Simulation summary

## monoclinic Cd2 Se3 Zn1 (space group Cm)
HSE06 results
atomic volume: 27.0 Å^3/atom

## tetragonal Au1 Cd1 Cs2 I1 (space group P4/nmm), at 2 GPa
r2SCAN results
atomic volume: 38.5 Å^3/atom

## IrAgCu3 (space group Cm), +3.6% biaxial strain in the (001) plane
PBEsol results
atomic volume: 13.7 Å^3/atom

## monoclinic Ba3 Hf2 S8 Sr1 (space group C2)
rev-vdW-DF2 results
atomic volume: 30.2 Å^3/atom